DFT results

r²SCAN+D3(BJ)-ATM predicts that Be₂Zn₂TeSe₃ (Pm, #6) (remark: doubtful: it includes the strain energy of another functional's geometry) has an energy of mixing from BeZnTe2 and BeZnSe2 in the Pmc21 structure of 34.70 meV/atom.